Computed values

short-circuited metal-ferroelectric-metal capacitor of P4mm BaTiO3(001) with RuO2-terminated SrRuO3(001) as the metal, single-domain BaO-terminated slab at -2% biaxial misfit strain, 17 cation layers thick, cubic perovskite SrRuO3 constrained to the slab's in-plane lattice, abrupt contacts, polarization directed away from the contact where layer numbering starts by r2SCAN+rVV10 (remark: not checked against measurements) -> density of states at the Fermi level in cation plane 13 3.8e-06 per eV per cation, density of states at the Fermi level in cation plane 14 0.00058 per eV per cation, density of states at the Fermi level in cation plane 15 0.00056 per eV per cation, density of states at the Fermi level in cation plane 16 0.023 per eV per cation, density of states at the Fermi level in cation plane 17 0.025 per eV per cation
tetragonal (P4mm) PbTiO3(001) sandwiched between short-circuited Pd(001) electrodes, 17 cation planes thick, ending in PbO, fcc Pd strained to fit the film, abrupt single-domain model, planes counted from the interface that the polarization points away from by r2SCAN+rVV10 (remark: not checked against measurements) -> density of states at the Fermi level in cation plane 13 0.00010 per eV per cation, density of states at the Fermi level in cation plane 14 0.00085 per eV per cation, density of states at the Fermi level in cation plane 15 0.0032 per eV per cation, density of states at the Fermi level in cation plane 16 0.019 per eV per cation, density of states at the Fermi level in cation plane 17 0.098 per eV per cation